Q: What does rev-vdW-DF2 give for monoclinic AlGa$_3$S$_4$I$_4$ (space group Cm)?
A: The calculated bandgap energy is 1.1 eV.

Q: What does HSE06 give for the (100) surface of YbCuSb2 (space group P4/nmm) (12.9 Å film)?
A: The calculated bandgap energy is 0.0 eV.

Q: What does HSE06 give for the (001) surface of V2W5 (space group C2/m) (6.9 Å film)?
A: The calculated bandgap energy is 0.0 eV.

Task: estimate the HISS result for the (110) surface of AgCu5 (space group P4/mmm) (3.7 Å film).
Answer: calculated bandgap energy 0.0 eV

Task: estimate the GW (G0W0@r2SCAN) result for the (110) surface plane of cubic SrCaSi (space group F$\bar{4}$3m) (12.9 Å thick layer).
Answer: calculated bandgap energy 1.0 eV

Q: What does r2SCAN give for the (110) surface plane of tetragonal Cs$_4$TlCl$_5$ (space group I4) (7.6 Å thick layer)?
A: The calculated bandgap energy is 4.5 eV.

Task: estimate the HSE06 result for monoclinic BaSn$_2$Te$_3$ (space group C2/c).
Answer: calculated bandgap energy 1.4 eV

Q: What does r2SCAN give for trigonal CaCu$_2$S$_2$ (space group P$\bar{3}$m1)?
A: The calculated bandgap energy is 1.6 eV.